Computed values

wurtzite AlN (11-20) slab model (space group P63mc, 10 cation layers, no substrate), surface loading of 3 H2O for every 27 Å² of each face / r2SCAN+rVV10 (remark: not checked against measurements) / mean bond length of NH2 bound to 1 cation (at the surface): 1.81 Å / mean Bader charge of NH2 bound to 1 cation (at the surface): -0.78 e / mean bond length of NH3 bound to 1 cation (at the surface): 1.95 Å / mean Bader charge of NH3 bound to 1 cation (at the surface): -0.03 e / mean bond length of O bound to 2 cations (at the surface): 1.72 Å / mean Bader charge of O bound to 2 cations (at the surface): -1.64 e
TiAl (P4/mmm), free-standing 0.63 nm diameter [001] nanowire, indices of the four-atom cell, 8 atoms per repeat, as Al4Ti4 / PBEsol on rescaled r2SCAN geometries / density of states at the Fermi level: 0.754 states/(eV atom)